Within rev-vdW-DF2, CH3CCCCH3 adsorbed on Al/Ni-terminated NiAl(110) is found to have a net Bader charge of the adsorbate of -1.73 e, an adsorption-induced work function shift Δφ for a surface area of 0.94 nm² per adsorbate of -0.59 eV and a maximum harmonic vibrational wavenumber of the adsorbate of 2981 1/cm.
Mo((CH3)3CN)(N(CH3)2) adsorbed on Mo(321) was studied in rev-vdW-DF2 (remark: a ligand is bound by another atom than usual), where its net Bader charge of the adsorbate equals -1.22 e, its adsorption-induced work function shift Δφ for a surface area of 1.11 nm² per adsorbate equals -0.99 eV and its maximum harmonic vibrational wavenumber of the adsorbate equals 3004 1/cm.
Within rev-vdW-DF2, CH2C(O)CHCHC(CC)CC adsorbed on Ru(10-11) is found to have a net Bader charge of the adsorbate of -2.09 e, an adsorption-induced work function shift Δφ for a surface area of 1.59 nm² per adsorbate of -0.34 eV and a maximum harmonic vibrational wavenumber of the adsorbate of 3050 1/cm.
CH<sub>4</sub> on unpassivated InP(110) (coverage 0.68 per nm², intact) was studied in r2SCAN+rVV10, where its net Bader charge of the adsorbate equals -0.01 e and its adsorption-induced vacuum level shift equals -0.14 eV.